Ni30Al45N25 (amorphous), amorphized by a melt-quench cycle by PBEsol (remark: its elements have begun to separate, so it may depend on the cell's size; not fully relaxed; a learned potential made the glass) => shortest distance from N to the nearest N 2.62 Å, shortest distance from N to the nearest Ni 1.83 Å, shortest distance from N to the nearest Al 1.80 Å, shortest distance from Ni to the nearest Ni 2.25 Å, shortest distance from Ni to the nearest Al 2.24 Å, shortest distance from Al to the nearest Al 2.49 Å
hydroxylated monoclinic HfO2(-111) slab carrying 2.3 terminal OH groups, 2.3 bridging OH groups and 2.3 H2O molecules per square nanometer of surface, surface Hf atom (bonded to 6 O, and to C of the adsorbate; 2.0 Å below the adsorbate-free surface's top heavy atom) beside intact adsorbed hexafluoroacetylacetone (enol), coverage 0.76 × 10¹⁴ cm⁻² by r²SCAN on r²SCAN+rVV10 geometries (remark: at best metastable, as a reacted form is lower; a bond of the surface opens) => Bader charge of Hf (ground state) 2.62 e, Bader charge of Hf (with the core hole, counting its charge) 2.72 e